Calculated properties

BaGa2SiTe6 in I222; r2SCAN+rVV10; heat of formation -0.64 eV per atom
monoclinic BiBr2O2Y in No. 11; DFT (r2SCAN); heat of formation -2.25 eV per atom
trigonal Br2La2P in No. 164; vdW-DF3-opt2; heat of formation -1.86 eV per atom
orthorhombic Ag2BaMg in No. 63; DFT (r2SCAN); heat of formation -0.24 eV per atom